compound, system, method, titanium–phenolic O bond length [Å], Ti–O(hydroxo) bond length [Å], shortest Ti–O(water) distance [Å], maximum Ti–O(water) bond length [Å]
aqueous [Ti(C6H4O2)(OH)(H2O)4]⁺ ion, "pentagonal bipyramidal, singlet, ligand bound by 2 phenolic O; ligand, in any protonation state: catecholate", B3LYP-D4/C-PCM with no outer waters, 1.927, 1.827, 2.173, 2.302